Cr3CoTe8 (space group C2/m, no. 12) was studied in HSE06 (remark: doubtful: it includes the strain energy of another functional's geometry), where its formation energy per atom equals -0.3 eV per atom.